Simulation summary

Ibam V6Si5(010) on R-3c RhF3(10-14)
functional: r²SCAN+rVV10
shortest film–substrate distance: 1.76 Å
interface dipole potential: -4.56 eV

HfZr2N (space group C2221)
functional: DFT (r2SCAN)
formation energy: -1.04 eV per atom

CdSe(10-10) (P63mc) covered by SrZrN2(10-14) (R-3m)
functional: r²SCAN+rVV10 with HSE06 band edges
valence band offset of SrZrN2 with respect to CdSe: 0.838 eV
conduction band offset of SrZrN2 with respect to CdSe: 0.528 eV

GaAs/In0.4375Al0.4375Ga0.125As0.0625P0.9375 on GaAs(001)
functional: HSE06 + spin-orbit coupling
valence band offset of GaAs with respect to In0.4375Al0.4375Ga0.125As0.0625P0.9375: 0.692 eV
calculated bandgap of GaAs: 1.30 eV

SnO on ZrNCl
functional: HSE06 with r²SCAN's spin-orbit shift
calculated bandgap of ZrNCl: 2.88 eV
calculated bandgap of SnO: 3.96 eV

ReTi/amorphous Al2O3 interface
functional: DFT (r2SCAN)
remark: a learned potential made the glass
vacuum work function of the separated metal slab: 3.48 eV
work of separation W_sep without relaxation: 3.51 J m-2

CaZnF4(001) (I41/a) with a Ge2Sb2Te5(0001) (P-3m1) overlayer
functional: r²SCAN+rVV10
ideal work of separation: 0.265 J m-2
shortest film–substrate distance: 3.14 Å
interface dipole potential: -0.0222 eV

BaZnAsF (space group P4/nmm), (102)-oriented surface
functional: DFT (r2SCAN)
γ_surf: 0.49 J m-2

GeS(100) (Pnma) with a GaSe(0001) (P-6m2) overlayer
functional: r²SCAN+rVV10
ideal work of separation: 0.286 J m-2
shortest film–substrate distance: 3.43 Å
interface dipole potential: -0.102 eV

Sb2Se3(100) (Pnma) with a KTaO3(110) (Pm-3m) overlayer
functional: r²SCAN+rVV10
ideal work of separation: 0.587 J m-2
shortest film–substrate distance: 3.01 Å
interface dipole potential: -0.322 eV

BiTeCl on GaS
functional: HSE06 with r²SCAN's spin-orbit shift
calculated bandgap of GaS: 3.30 eV

ZnSiN2(100) (Pna21) covered by RbO(011) (Immm), coincidence cell 2
functional: r²SCAN+rVV10 with HSE06 band edges
valence band offset of RbO with respect to ZnSiN2: 2.40 eV
conduction band offset of RbO with respect to ZnSiN2: 1.02 eV

CuInSe2(101) (I-42d) with an InTaO4(010) (P2/c) overlayer
functional: r²SCAN+rVV10
ideal work of separation: 0.674 J m-2
shortest film–substrate distance: 2.14 Å
interface dipole potential: -0.402 eV

Si(110) (Fd-3m) covered by SrMg2As2(0001) (P-3m1), coincidence cell 2
functional: r²SCAN+rVV10 with HSE06 band edges
valence band offset of SrMg2As2 with respect to Si: -0.538 eV
conduction band offset of SrMg2As2 with respect to Si: 0.204 eV

F-43m ZnSe(110) on P63mc GaN(11-20)
functional: r²SCAN+rVV10
ideal work of separation: 0.700 J m-2
shortest film–substrate distance: 2.03 Å
interface dipole potential: 0.0102 eV

HfZrO4(001) (P-1) [baddeleyite (001)] with a SrWO4(112) (I41/a) overlayer
functional: r²SCAN+rVV10
ideal work of separation: 1.56 J m-2
shortest film–substrate distance: 2.02 Å
interface dipole potential: -0.217 eV

vertical SnS/PtTe2 heterostructure of monolayers
functional: r²SCAN+rVV10
E_b: 20.4 meV/Å²
interlayer distance: 3.39 Å
interface dipole energy: -0.133 eV

PdSe2(001) (Pbca) with a BaZnO2(01-12) (P3121) overlayer
functional: r²SCAN+rVV10
ideal work of separation: 0.717 J m-2
shortest film–substrate distance: 1.87 Å
interface dipole potential: -0.979 eV

Fm-3m MgO(100) on R-3 BaSnF6(11-20)
functional: r²SCAN+rVV10 with HSE06 band edges
valence band offset of MgO with respect to BaSnF6: 4.97 eV
conduction band offset of MgO with respect to BaSnF6: 3.91 eV

InBO3(10-11) (R-3c) with a MoO2(10-1) (P21/c) overlayer
functional: r²SCAN+rVV10
shortest film–substrate distance: 2.03 Å
interface dipole potential: 1.61 eV

SrV2O6(001) (Pnma) with a Ti5Se4(100) (I4/m) overlayer
functional: r²SCAN+rVV10
shortest film–substrate distance: 1.84 Å
interface dipole potential: -0.921 eV

W(110) on Zr-ended SrZrO3(101) (orthorhombic perovskite structure)
functional: r²SCAN+rVV10
interfacial distance: 1.75 Å

Nb2CP (space group P63/mmc), (10-11)-oriented surface
functional: DFT (r2SCAN)
γ_surf: 2.12 J m-2

Sr2Ge(100) (Pnma) with a Ni2Si(001) (Pnma) overlayer
functional: r²SCAN+rVV10
shortest film–substrate distance: 2.42 Å
interface dipole potential: 2.69 eV

InGaO3 II
functional: DFT (r2SCAN)
K_0: 198 GPa

Si0.40625Ge0.59375/Si0.84375Ge0.15625 grown on Si(001)
functional: HSE06 + spin-orbit coupling
conduction band offset of Si0.84375Ge0.15625 with respect to Si0.40625Ge0.59375: -0.167 eV
valence band offset of Si0.40625Ge0.59375 with respect to Si0.84375Ge0.15625: 0.455 eV
calculated bandgap of Si0.40625Ge0.59375: 0.713 eV
calculated bandgap of Si0.84375Ge0.15625: 1.00 eV

ScSb(100) (Fm-3m) with a WSi2(001) (I4/mmm) overlayer
functional: r²SCAN+rVV10
ideal work of separation: 1.49 J m-2
shortest film–substrate distance: 2.65 Å
ΔΦ (WSi2 relative to ScSb): 0.301 eV

Si(110) (Fd-3m) covered by PbBrF(001) (P4/nmm), coincidence cell 2
functional: r²SCAN+rVV10 with HSE06 band edges
valence band offset of PbBrF with respect to Si: -2.19 eV
conduction band offset of PbBrF with respect to Si: -0.0438 eV

I-42d CuGaS2(110) on P-4m2 InGaSb2(100) [zincblende (110)]
functional: r²SCAN+rVV10 with HSE06 band edges
valence band offset of CuGaS2 with respect to InGaSb2: -0.845 eV
conduction band offset of CuGaS2 with respect to InGaSb2: 1.23 eV

TiAl(110) (P4/mmm)/As2Te3(100) (C2/m) stack
functional: r²SCAN+rVV10 with HSE06 band edges
remark: this method failed a lab check: a barrier's change between two metals on one substrate
Schottky barrier Φ_n: 0.256 eV
Schottky barrier Φ_p: 0.409 eV

LaScO3/La0.5Bi0.5ScO3 grown on GdScO3(001)
functional: a dielectric-dependent hybrid + spin-orbit coupling
valence band offset of LaScO3 with respect to La0.5Bi0.5ScO3: -0.806 eV
calculated bandgap of LaScO3: 6.21 eV
calculated bandgap of La0.5Bi0.5ScO3: 3.79 eV

Ru3Ga/amorphous Al2O3 interface
functional: r²SCAN with HSE06 band edges
remark: a learned potential made the glass; doubtful
Schottky barrier Φ_p: 4.04 eV